Computed values

Calculations on an orthorhombic (Pca2_1) Hf₀.₅Zr₀.₅O₂(001) ferroelectric capacitor with Rh(110) electrodes at zero bias (t_FE = 8 cation layers, ordered cations, fcc-Rh strained to the FE lattice, abrupt monodomain model, P vs. cubic fluorite, layer 1 at the interface P points away from) with r²SCAN+rVV10 (remark: not checked against measurements) yield a density of states at the Fermi level in cation plane 1 of 0.045 per eV per cation, a density of states at the Fermi level in cation plane 2 of 0.0040 per eV per cation, a density of states at the Fermi level in cation plane 3 of 0.00021 per eV per cation, a density of states at the Fermi level in cation plane 4 of 1.7e-05 per eV per cation, a density of states at the Fermi level in cation plane 5 of 3.1e-05 per eV per cation and a density of states at the Fermi level in cation plane 6 of 0.00038 per eV per cation.

Calculations on the C40 VSi2(0001) / 7 F atoms per nm² / C40 VSi2(0001) junction (listed from the bottom up, close-packed rows parallel) with RPBE (remark: the same calculation in r2SCAN missed its lab check; an idealized interface; a lower structure may exist) yield a work of separation (at the weakest cut) of 0.89 J/m².

Calculations on a surface O atom (bonded to Si, and to Si of the adsorbate; 0.9 Å below the adsorbate-free surface's top heavy atom) beside reacted SiH2(NEt2)2 (split into C4H12NSi (on O) and C4H10N (on Si)) on dried amorphous SiO2, with strained, exposed Si and 1.4 free OH per nm² (coverage 0.69 per nm²) with PBEsol ΔSCF on r²SCAN+rVV10 geometries (remark: its lab check passed, but had no case like this; one small patch, and a learned potential made the glass; the surface is metastable, as it has a lower form; other products may be lower) yield a core-level O 1s binding energy (from the vacuum level of the adsorbate-free surface, calibrated to one measured line) of 537.85 eV and a core-level O 1s binding-energy shift (relative to the substrate's own line) of -0.32 eV.

With r²SCAN molecular dynamics, we obtain for a recoiling Ge atom in Ge (space group Fd-3m) (bonded to 4 Ge, 144-atom cell at 0 K, kicked along [-1 -0.52 -0.09], 43° from pointing at a bonded neighbour, on a line that passes 1.2 Å from the Ge atom 3.8 Å ahead, one trajectory after a recoil of 17.2 eV) a distance of the struck atom from its site (at 62.21 fs) of 2.98 Å, a distance of the struck atom from its site (at 87.85 fs) of 3.18 Å, a distance of the struck atom from its site (at 131.15 fs) of 3.33 Å, a distance of the struck atom from its site (at 198.65 fs) of 3.41 Å, a distance of the struck atom from its site (at 301.12 fs) of 3.46 Å and a distance of the struck atom from its site (at 447.12 fs) of 4.37 Å.

With r2SCAN, we obtain for Si on Zr's site next to interstitial O in monoclinic ZrO2 (space group P21/c) (charge 0, at a 3-fold site of O, C1 symmetry, local vibrational mode: the highest of 2, mainly a stretch of O-O) (remark: its lab check passed, but had no case like this; the structure may be metastable in r2SCAN) a harmonic wavenumber of 960 cm-1, a harmonic wavenumber (¹⁸O in place of ¹⁶O at the defect's O) of 933 cm-1 and a harmonic wavenumber (¹⁸O in place of ¹⁶O at an O 1.45 Å from the defect's O) of 940 cm-1.

Calculations on the gas-phase dissociation In(vinyl)3 → In(vinyl)2 + C2H3 with ωB97M-V//ωB97X-D3(BJ) (remark: not checked against measurements) yield a bond dissociation energy at 0 K of 3.12 eV.

With ωB97X-D3(BJ), we obtain for gaseous SrI2⁻ (doublet, anion of: strontium diiodide) a zero-point energy of 0.022 eV.

With HSE06 (relaxed in HSE06), we obtain for H_i in a-In-Ga-Zn-O (In:Ga:Zn = 2:1:3) (remark: a learned potential made the glass; not checked against measurements; some of its traps are shallow in r2SCAN, and may ionise in a larger cell) a standard deviation over sites of the energy as a hydroxyl beside two trapped electrons less that as a hydride (charge -1) of 0.46 eV.